Crystal, Symmetry, System, Theory, Remark, Result
Al5Co4Zr, "P4/mmm, #123", -, r2SCAN meta-GGA, -, density of states within about 0.2 eV of the Fermi level 0.379 states/eV per atom
Co2GeSi, "Pmma, #51", -, r2SCAN meta-GGA, -, density of states within about 0.2 eV of the Fermi level 0.492 states/eV per atom; spin polarisation near the Fermi level -71.45 %; largest spin moment on one atom 0.950 μB
WMnPd4, P4/mmm, -, PBEsol+SOC, not the ground state, "density of states within about 0.2 eV of the Fermi level 0.573 states/eV per atom; largest spin moment on one atom 3.789 μB; largest orbital moment on one atom, in size 0.017 μB"
U2TlSe6, Immm, -, PBEsol+SOC, -, "density of states within about 0.2 eV of the Fermi level 1.252 states/eV per atom; largest spin moment on one atom 1.389 μB; largest orbital moment on one atom, in size 1.804 μB"
TiWS2Se2, "P-6m2, #187", -, DFT-LDA, -, density of states within about 0.2 eV of the Fermi level 0.385 states/eV per atom
AgAuEr, "I4mm, #107", -, r2SCAN meta-GGA, -, density of states within about 0.2 eV of the Fermi level 1.603 states/eV per atom; mean Fermi velocity 1.396 10⁵ m/s; spin polarisation near the Fermi level -79.80 %; largest spin moment on one atom 2.798 μB
Al3Ta2, "Cmcm, #63", external pressure of 10 GPa, DFT (PBEsol), -, density of states within about 0.2 eV of the Fermi level 0.558 states/eV per atom
Ga5NAs3Sb, "R3m, #160", -, v2-sregTM, -, density of states within about 0.2 eV of the Fermi level 0.081 states/eV per atom
AgPt4Sr2Sb3, "P-4m2, #115", "uniaxially strained by -4.5% along [001], zero transverse strain", WC, doubtful, density of states within about 0.2 eV of the Fermi level 0.365 states/eV per atom
Mn4TiSc, "F-43m, #216", "two-up, two-down spin sequence", WC, -, density of states within about 0.2 eV of the Fermi level 1.487 states/eV per atom; largest spin moment on one atom 0.010 μB
Bi3Se4, "R-3m, #166", +2% uniaxial strain parallel to [0001], DFT-LDA, -, density of states within about 0.2 eV of the Fermi level 0.380 states/eV per atom
Mo4W2Nb, "C2/m, #12", external pressure of 8 GPa, DFT (PBEsol), -, density of states within about 0.2 eV of the Fermi level 0.487 states/eV per atom